DFT results

Within HSE06, a neutral Pd vacancy (site 2 of 5) in ScPd14Ag in P4/mmm (32-atom cell) is found to have a DOS near E$_F$ (about ±0.4 eV) of 0.798 states/eV per atom. Within optB88-vdW, a neutral P antisite on the Se site (P$_\text{Se}$) (site 3 of 3) in rhombohedral La$_8$P$_3$Se$_5$ in R$\bar{3}$m, rhombohedral (supercell size: 32 atoms) is found to have a DOS near E$_F$ (about ±0.4 eV) of 0.435 states/eV per atom. Within r2SCAN+SOC, an Al-for-Ag substitution (Al$_\text{Ag}$) in hexagonal Zr$_5$AgSn$_3$ intermetallic in P6$_3$/mcm, hexagonal (sublattice concentration 1/4) is found to have a DOS near E$_F$ (about ±0.4 eV) of 0.666 states/eV per atom. Within HSE06, an As-for-N substitution (As$_\text{N}$) in Zr$_2$InN MAX phase (sublattice concentration 1/8) is found to have a DOS near E$_F$ (about ±0.4 eV) of 0.325 states/eV per atom. hexagonal IrAl$_3$ intermetallic in P6$_3$/mmc, hexagonal was studied in PBEsol+SOC, where its DOS near E$_F$ (about ±0.4 eV) equals 0.238 states/eV per atom. Within HSE06, an Y-for-Ca substitution (Y$_\text{Ca}$) in rhombohedral Ca$_2$Pd$_3$Zn intermetallic in R$\bar{3}$m, rhombohedral (sublattice concentration 1/8) is found to have a DOS near E$_F$ (about ±0.4 eV) of 0.295 states/eV per atom. Within MS2, rhombohedral Ca$_2$Pt$_3$Sb (calcium platinum antimonide) in R$\bar{3}$m, rhombohedral is found to have a DOS near E$_F$ (about ±0.4 eV) of 0.431 states/eV per atom. Within PBEsol, the neutral Ni self-interstitial (Ni$_\text{i}$) in orthorhombic ZrNiSi (zirconium nickel silicide) in Pnma, orthorhombic (supercell size: 24 atoms) (remark: doubtful: the average over energy may be far from the value at the Fermi level itself, and can even change the other way) is found to have a DOS near E$_F$ (about ±0.4 eV) of 0.522 states/eV per atom. Within HSEsol, a neutral Ir antisite on the Y site (Ir$_\text{Y}$) in rhombohedral Y$_2$Ir$_3$Ga intermetallic in R$\bar{3}$m, rhombohedral (supercell size: 48 atoms) is found to have a DOS near E$_F$ (about ±0.4 eV) of 0.483 states/eV per atom. Sr2Ni4Mg5Zn in Cmmm was studied in BLYP, where its DOS near E$_F$ (about ±0.4 eV) equals 0.565 states/eV per atom. Within r²SCAN, hexagonal BaGaGe (barium gallium germanide) in P6$_3$/mmc, hexagonal is found to have a DOS near E$_F$ (about ±0.4 eV) of 0.424 states/eV per atom. 1T-PtSe2 in P-3m1 was studied in HSE12s, where its DOS near E$_F$ (about ±0.4 eV) equals 0.146 states/eV per atom. A Pb-for-Si substitution (Pb$_\text{Si}$) (site 1 of 3) in monoclinic Y$_2$Ir$_3$Si$_5$ (yttrium iridium silicide) in C2/c, monoclinic (sublattice concentration 1/20) was studied in PBEsol, where its DOS near E$_F$ (about ±0.4 eV) equals 0.334 states/eV per atom. An Ag-for-Ga substitution (Ag$_\text{Ga}$) in beta-CoGa (sublattice concentration 1/16) was studied in r²SCAN, where its DOS near E$_F$ (about ±0.4 eV) equals 0.516 states/eV per atom. Within LDA, a neutral Hf vacancy (V$_\text{Hf}$) in tetragonal Mg$_3$HfPd$_4$ intermetallic in P4/mmm, tetragonal (supercell size: 32 atoms) is found to have a DOS near E$_F$ (about ±0.4 eV) of 0.448 states/eV per atom. V2Mo in Fd-3m was studied in r²SCAN, where its DOS near E$_F$ (about ±0.4 eV) equals 0.730 states/eV per atom. A N-for-C substitution (N$_\text{C}$) (site 1 of 3) in rhombohedral Nb$_2$V$_2$C$_3$ (niobium vanadium carbide) in R3m, rhombohedral (sublattice concentration 1/12) was studied in optB88-vdW, where its DOS near E$_F$ (about ±0.4 eV) equals 0.583 states/eV per atom. Within SCAN+rVV10, Ta17RuC9 in R3m is found to have a DOS near E$_F$ (about ±0.4 eV) of 0.325 states/eV per atom. triclinic Cu$_3$TaNbO$_8$ (copper tantalum niobium oxide) in P1, triclinic was studied in AM05 (remark: not the ground state), where its DOS near E$_F$ (about ±0.4 eV) equals 0.415 states/eV per atom, its degree of spin polarisation around E$_F$ equals -14.11 % and its maximum spin magnetic moment on a single atom equals 0.496 μB. A Bi-for-Se substitution (Bi$_\text{Se}$) (site 1 of 6) in trigonal TaMo$_3$Se$_6$Te$_2$ in P3m1, trigonal (sublattice concentration 1/18) was studied in r2SCAN+rVV10, where its DOS near E$_F$ (about ±0.4 eV) equals 0.339 states/eV per atom, its degree of spin polarisation around E$_F$ equals -2.27 %, its net spin magnetisation per cell equals 2.188 μB and its maximum spin magnetic moment on a single atom equals 0.369 μB. Ni2Al5 in C2/c was studied in PBEsol, where its DOS near E$_F$ (about ±0.4 eV) equals 0.300 states/eV per atom, its shear modulus (VRH average) equals 53.25 GPa, its modulus of elasticity (Hill average) equals 138.9 GPa, its Poisson's ratio (Voigt–Reuss–Hill average) equals 0.304, its polycrystalline longitudinal sound velocity equals 6.693 km s⁻¹ and its transverse sound velocity v$_t$ of the polycrystalline aggregate equals 3.549 km s⁻¹. Within PBEsol, Ca3YAl8 in P3m1 is found to have a DOS near E$_F$ (about ±0.4 eV) of 0.528 states/eV per atom. rhombohedral La$_4$AsTe$_3$ in R$\bar{3}$m, rhombohedral was studied in r2SCAN+SOC, where its DOS near E$_F$ (about ±0.4 eV) equals 0.551 states/eV per atom. Within mTASK, a Si-for-Al substitution (Si$_\text{Al}$) (site 1 of 4) in trigonal NiCu$_5$Al$_4$ intermetallic in P3m1, trigonal (x_Si = 25%) is found to have a DOS near E$_F$ (about ±0.4 eV) of 0.382 states/eV per atom and a degree of spin polarisation around E$_F$ of -33.42 %. A neutral Al antisite on the Cr site (Al$_\text{Cr}$) in rhombohedral Nb$_2$Cr$_3$Al intermetallic in R$\bar{3}$m, rhombohedral (supercell size: 24 atoms) was studied in HSE06, where its DOS near E$_F$ (about ±0.4 eV) equals 0.515 states/eV per atom. Within r²SCAN, a neutral Zr antisite on the Ti site (Zr$_\text{Ti}$) (site 2 of 3) in tetragonal ordered Zr$_{0.25}$Ti$_{0.75}$Fe in P4/mmm, tetragonal (supercell size: 32 atoms) (remark: doubtful) is found to have a DOS near E$_F$ (about ±0.4 eV) of 0.415 states/eV per atom. Within r²SCAN, tetragonal SrRuZnP (strontium ruthenium zinc phosphide) in P4/nmm, tetragonal is found to have a DOS near E$_F$ (about ±0.4 eV) of 0.407 states/eV per atom. Within PBEsol, an In-for-Ga substitution (In$_\text{Ga}$) (9-fold site) in tetragonal MnGa$_5$ intermetallic in I4/mcm, tetragonal (sublattice concentration 1/20) is found to have a DOS near E$_F$ (about ±0.4 eV) of 0.593 states/eV per atom, a degree of spin polarisation around E$_F$ of -18.25 %, a net spin magnetisation per cell of 5.861 μB and a maximum spin magnetic moment on a single atom of 1.530 μB. monoclinic ordered TiTa$_{0.5}$Nb$_{0.5}$Se$_4$ in Cm, monoclinic was studied in PBEsol, where its DOS near E$_F$ (about ±0.4 eV) equals 0.440 states/eV per atom and its mixing enthalpy with respect to C2/m TiNbSe$_4$ and C2/m TiTaSe$_4$ equals -0.443 meV atom⁻¹. Within r²SCAN, a neutral Co vacancy (V$_\text{Co}$) in tetragonal W$_2$CoPt intermetallic in I4/mmm, tetragonal (supercell size: 36 atoms) is found to have a DOS near E$_F$ (about ±0.4 eV) of 0.645 states/eV per atom. Within BEEF-vdW, triclinic Na$_2$TiNi$_2$S$_4$ (sodium titanium nickel sulfide) in P$\bar{1}$, triclinic is found to have a DOS near E$_F$ (about ±0.4 eV) of 0.634 states/eV per atom. A Sb-for-In substitution (Sb$_\text{In}$) (6-fold site) in rhombohedral In$_3$Se$_4$ (indium selenide) in R$\bar{3}$m, rhombohedral (sublattice concentration 1/12) was studied in LDA, where its DOS near E$_F$ (about ±0.4 eV) equals 0.260 states/eV per atom.